Computed values

Crystal	Space group	System	Functional	Remark	Result
Ni$_3$Sc$_2$Si(10-10) surface	P6$_3$/mmc, No. 194	8.6 Å thick	HSE06	-	density of states within about 0.2 eV of the Fermi energy 0.510 states/eV per atom
Ta2WTiC4	-	(100) film, about 9 Å thick, with V for the outermost Ti	PBEsol	-	density of states within about 0.2 eV of the Fermi energy 0.451 states/eV per atom
Sc2NO	C2/c	(001) surface, 4.4 Å film	r2SCAN+D3(BJ)	-	density of states within about 0.2 eV of the Fermi energy 0.518 states/eV per atom
AuNbZr$_2$	P4/mmm, No. 123	-	SCAN+rVV10	-	density of states within about 0.2 eV of the Fermi energy 0.979 states/eV per atom; Fermi-surface average of v$_F$ 3.994 10⁵ m/s
CuHfPd(100) surface	I4mm, No. 107	8.4 Å thick	HSE06	-	density of states within about 0.2 eV of the Fermi energy 0.541 states/eV per atom
Co3Sn4	R-3m	(10-11) surface, 10.3 Å film	optPBE-vdW	-	density of states within about 0.2 eV of the Fermi energy 0.970 states/eV per atom
IrRu$_3$	Pmmn, No. 59	-	r2SCAN	-	density of states within about 0.2 eV of the Fermi energy 0.803 states/eV per atom
InMgPt	-	slab cut parallel to the (100) plane, ~14 Å thick, outermost In replaced by Al	PBEsol	-	density of states within about 0.2 eV of the Fermi energy 0.265 states/eV per atom
CrMo$_2$N$_4$V	P3m1, No. 156	-	r2SCAN	-	density of states within about 0.2 eV of the Fermi energy 0.401 states/eV per atom
Ac$_4$Cl$_5$Co	Immm, No. 71	-	PBEsol	-	density of states within about 0.2 eV of the Fermi energy 0.404 states/eV per atom
CuIn$_2$Pd$_8$	-	slab cut parallel to the (100) plane, approximately 13 Å thick, indexed in the unit cell of the ordered structure	PBEsol	-	density of states within about 0.2 eV of the Fermi energy 0.597 states/eV per atom
Hf$_4$N$_4$Nb	I4/m, No. 87	-	r2SCAN+rVV10	-	density of states within about 0.2 eV of the Fermi energy 0.297 states/eV per atom
Al$_4$Cu(110) surface	I4/mmm, No. 139	6.0 Å thick	LDA	doubtful	density of states within about 0.2 eV of the Fermi energy 0.448 states/eV per atom
Ag$_3$Mg$_2$Sc$_2$(10-11) surface	R-3m, No. 166	8.1 Å thick	PBEsol	-	density of states within about 0.2 eV of the Fermi energy 0.795 states/eV per atom
AgAu$_6$In$_2$(100) surface	P4$_2$/mnm, No. 136	17.8 Å thick	vdW-DF-cx	-	density of states within about 0.2 eV of the Fermi energy 0.322 states/eV per atom
BaZnSn2	Cmcm	(001) surface, 4.7 Å film	PBEsol	-	density of states within about 0.2 eV of the Fermi energy 0.521 states/eV per atom
BiO$_2$Tb$_2$(101) surface	I4/mmm, No. 139	3.7 Å thick	PBEsol	-	density of states within about 0.2 eV of the Fermi energy 2.513 states/eV per atom; near-E$_F$ spin polarization -86.22 %; largest atomic spin magnetic moment 5.741 μ_B
InTi$_3$(100) surface	Pmmn, No. 59	11.8 Å thick	HSE06	-	density of states within about 0.2 eV of the Fermi energy 0.547 states/eV per atom
AuAg8	I4/mmm	-	LDA	doubtful: the k-mesh, or the interpolation on it, may be too coarse	density of states within about 0.2 eV of the Fermi energy 0.258 states/eV per atom
TaNbW4	P-3m1	(11-20) surface, 9.0 Å film	SOGGA	-	density of states within about 0.2 eV of the Fermi energy 0.728 states/eV per atom
CHfNZr(100) surface	I-4m2, No. 119	4.6 Å thick	PBEsol	doubtful	density of states within about 0.2 eV of the Fermi energy 0.330 states/eV per atom
ZrRhGa	P-62m	-	r2SCAN	-	density of states within about 0.2 eV of the Fermi energy 0.567 states/eV per atom
Ir$_4$Rh$_5$	I4/mmm, No. 139	-	MS1	-	density of states within about 0.2 eV of the Fermi energy 0.961 states/eV per atom
Ag$_3$ScZn$_2$(10-10) surface	P6$_3$/mmc, No. 194	3.9 Å thick	HSE06	doubtful	density of states within about 0.2 eV of the Fermi energy 0.489 states/eV per atom